Relaxed structures from a DFT study of Cl on O's site next to Sc on Zr's site in ZrO2 (P21/c); on the O site with 3 Zr at a mean 2.09 Å

They can include metastable forms, forms that only their symmetry keeps from distorting, and reference structures, such as a clean host or a free molecule. Many lattices were held, and may come from another functional. Learned potentials proposed many of the starting structures, and made any amorphous part.

A supercell with the defect (1 Cl, 95 O, 1 Sc and 47 Zr atoms, charge +1, net moment 1 μB), relaxed in HSE06:
144
Lattice="-4.2917 -10.4497 -5.2508 4.2917 -10.4497 5.2508 -11.1685 5.2249 5.2802" pbc="T T T"
Zr -3.389 -10.23 -3.734
O -4.953 -9.111 -2.766
O -4.5 -11.814 -2.496
O -4.483 -6.57 -2.51
O -2.627 -14.795 -1.816
O -7.777 -9.581 -1.838
O -2.634 -9.565 -1.833
O -2.746 -4.521 -1.654
Zr -6.058 -10.67 -1.534
Zr -6.092 -5.481 -1.522
Zr -3.808 -13.285 -1.067
Zr -8.974 -8.074 -1.088
Zr -3.818 -8.061 -1.097
O -2.076 -17.433 -0.832
O -7.239 -12.176 -0.817
O -2.097 -12.175 -0.785
O -7.259 -6.978 -0.792
O -12.429 -6.928 -0.77
O -2.087 -6.941 -0.805
O -0.186 -19.579 -0.147
O -5.381 -14.42 -0.104
O -0.226 -14.408 -0.119
O -10.546 -9.172 -0.099
O -5.38 -9.193 -0.13
O -0.228 -9.201 -0.112
O -10.552 -3.954 -0.101
O -5.532 -4.029 -0.052
O -0.205 -4.016 -0.073
O -4.927 -11.722 0.128
O -10.085 -6.494 0.141
O -4.917 -6.513 0.12
O -3.06 -13.954 0.819
O -8.207 -8.735 0.812
O -3.048 -8.725 0.796
O -13.352 -3.493 0.831
O -8.259 -3.477 0.849
O -3.126 -3.439 0.826
Zr -1.349 -18.069 1.091
Zr -6.487 -12.834 1.11
Zr -1.339 -12.839 1.119
Zr -11.648 -7.614 1.128
Zr -6.493 -7.613 1.112
Zr -1.335 -7.625 1.116
Zr -11.634 -2.39 1.136
Zr -1.348 -2.483 1.185
Zr -6.539 -2.395 1.153
Zr -4.258 -15.458 1.539
Zr 0.876 -15.475 1.494
Zr 0.915 -10.252 1.519
Zr -4.251 -10.229 1.527
Zr -4.247 -4.996 1.536
Zr 0.924 -5.02 1.541
Zr -4.252 0.203 1.523
Zr -9.395 -10.226 1.553
Zr -9.408 -5.015 1.552
O -2.507 -0.894 1.739
O -2.54 -16.581 1.822
O -2.559 -11.339 1.826
O -7.683 -6.111 1.839
O -2.518 -6.107 1.826
O -7.685 -11.342 1.851
O -12.854 -6.114 1.854
O -7.693 -0.87 1.854
O -0.702 -14.371 2.508
O -5.823 -14.327 2.518
O -10.965 -9.102 2.534
O -5.821 -9.104 2.515
O -0.634 -9.095 2.522
O -10.968 -3.888 2.539
O -5.822 -3.879 2.546
O -0.668 -3.887 2.534
O -5.814 1.336 2.519
O -0.266 -11.795 2.737
O -5.359 -17.028 2.763
O -10.503 -11.787 2.767
O -5.356 -11.79 2.763
O -10.521 -6.574 2.777
O -5.354 -6.569 2.751
O -0.193 -6.566 2.753
O -10.486 -1.366 2.78
O -5.361 -1.339 2.761
O -8.636 -14.777 3.434
O -3.515 -14.812 3.445
O -3.493 -9.554 3.426
O -3.488 -4.348 3.44
O 1.669 -9.678 3.486
O -8.65 -9.576 3.469
O -8.647 -4.372 3.478
O -8.645 0.903 3.459
Zr -6.918 -15.891 3.746
Zr -12.068 -10.662 3.745
Zr -6.906 -10.65 3.744
Zr -1.79 -10.669 3.724
Zr -6.915 -5.453 3.749
Zr -1.775 -5.462 3.743
Zr -6.92 -0.207 3.744
Cl 2.371 -12.727 3.822
Zr -12.085 -5.449 3.755
Zr -11.979 -0.287 3.779
Zr -4.687 -13.284 4.167
Sc 0.073 -13.319 4.217
Zr -9.768 -13.238 4.177
Zr -9.829 -8.054 4.184
Zr -4.68 -8.05 4.159
Zr 0.478 -8.07 4.159
Zr -9.815 -2.864 4.193
Zr -4.676 -2.831 4.156
Zr -9.831 2.399 4.187
O -8.094 -12.152 4.496
O -2.961 -12.198 4.461
O -8.087 -7.002 4.452
O -2.955 -6.958 4.462
O -8.102 -1.734 4.46
O -1.086 -9.194 5.141
O -6.246 -9.163 5.156
O -6.239 -3.952 5.154
O -10.934 -11.698 5.395
O -5.783 -11.703 5.397
O -0.682 -11.733 5.389
O -10.927 -6.503 5.407
O -5.766 -6.491 5.373
O -0.622 -6.515 5.376
O -10.922 -1.3 5.402
O -5.78 -1.254 5.383
O -11.078 3.984 5.374
O -3.912 -8.724 6.063
O 1.236 -8.725 6.05
O -3.904 -3.491 6.05
O -9.102 -3.435 6.122
O -9.089 1.754 6.089
O -9.094 -8.698 6.157
Zr -7.349 -2.367 6.345
Zr -7.35 -7.596 6.372
Zr -2.189 -7.629 6.363
Zr -5.105 -10.208 6.792
Zr -5.061 -5.01 6.76
O -8.414 -5.918 6.93
O -8.535 -11.316 7.126
O -3.367 -6.105 7.079
O -8.515 -0.85 7.081
O -6.672 -9.118 7.795
O -6.637 -3.846 7.767
O -6.166 -6.546 7.998
Zr -7.639 -5.249 8.893
